Simulation summary

At the r²SCAN+rVV10 level, AgYS$_2$ in P$\bar{4}$2$_1$m shows a hole conductivity effective mass (directional harmonic mean) of 0.651 m_e.

According to rVV10, SbSeCl in C2/m has a frequency of the lowest Γ-point optical mode (negative values denote imaginary frequencies) of 47.08 cm⁻¹.

According to DFT (LDA), Na2AgAuF8 in Fmmm (remark: doubtful) has an effective mass of electrons of 2.21 m_e.

At the r²SCAN+D3(BJ)-ATM level, LiInRuH₆ in #149 shows a cell volume per atom of 9.7 Å³/atom.

According to PET-OMAD-S (machine-learned potential), wurtzite mercury selenide in P6$_3$mc has a formation energy from the elements of -0.20 eV per atom. As measured, HgSe (F-43m) has a formation enthalpy of -59.5 kJ/mol (298 K).

At the hybrid DFT (HSE06) level, Co$_2$CaGe$_2$ in I4/mmm shows a cell volume per atom of 15.9 Å³/atom.

According to optB86b-vdW, SnSi$_7$ in Cm (biaxially strained by -0.8% in the (001) plane) has a theoretical direct band gap of 0.568 eV.

According to DFT (LDA), SiTe (silicon monotelluride) in Fm$\bar{3}$m has a density of states within about 0.2 eV of the Fermi energy of 0.234 states/eV per atom, a mean Fermi velocity ⟨v$_F$⟩ of 6.851 10⁵ m/s and an energy relative to the Cmc21 phase of 119.6 meV/atom.

According to optB88-vdW, YNi4Ga in Cmmm has a density of states within about 0.2 eV of the Fermi energy of 0.556 states/eV per atom.

At the PBEsol+DMFT level, Co$_2$CaSiSb in I4mm shows a maximum dynamically screened moment of a d shell in the paramagnetic state of 0.194 Bohr magnetons, a largest instantaneous d-shell magnetic moment of 1.372 Bohr magnetons and a quasiparticle mass enhancement of 1.382.

At the MACE-MPA-0 (machine-learned potential) level, Rb4GaI5 in I4 shows an elastic stiffness c44 of 2.39 GPa, a Poisson's ratio from the Hill-averaged bulk and shear moduli of 0.305, a polycrystalline longitudinal sound velocity of 2.111 km s⁻¹, a polycrystalline shear wave velocity of 1.118 km s⁻¹ and a θ$_D$ from elastic constants of 101.1 K.

At the DFT (r2SCAN) level, Mo$_{10}$TiTa in P$\bar{1}$ shows a mean Ta–neighbor distance (8 nearest neighbors) of 2.757 angstrom.

According to DFT (LDA), Pb$_6$S$_5$Te in C2/m (remark: doubtful: it includes the strain energy of another functional's geometry) has a formation energy from the elements of -0.53 eV per atom.

At the hybrid DFT (HSE06) level, InHfSc$_2$C in P4/mmm (uniaxial strain ε = +1.5% along [110]) shows a cell volume per atom of 18.6 Å³/atom.

At the DFT-PBEsol level, GaAl$_2$Zn$_6$V$_3$ in C2/m (biaxially strained by -2.25% in the (001) plane) shows a frequency of the lowest Γ-point optical mode (negative values denote imaginary frequencies) of 122.2 cm⁻¹.

At the mTASK level, Ga$_3$In$_3$Y$_2$P$_8$ in P3m1 shows an effective mass of electrons of 0.21 m_e.